First-principles data

BaPt<sub>5</sub>Si<sub>12</sub> in C2/m, monoclinic
functional: r²SCAN
volume: 17.0 Å³/atom